First-principles data

V_O near the a-HfO2/a-In3GaZn2O8 interface, z = 0.0 Å into amorphous HfO2, with z = 0 at interface 2 / DFT-HSE06 (remark: one site in one model; shallow levels aren't counted; includes a wider rearrangement of the stack; a lower structure may be missing) / thermodynamically stable charge state for all Fermi levels in the gap of amorphous In3GaZn2O8 2 e
oxygen-vacancy–fluorine complex near the interface of an amorphous Al2O3 film on amorphous In3GaZn2O8, z = 1.3 Å into amorphous Al2O3, with z = 0 at interface 1 / DFT-HSE06 (remark: one site in one model; shallow levels aren't counted) / thermodynamically stable charge state for all Fermi levels in the gap of amorphous In3GaZn2O8 1 e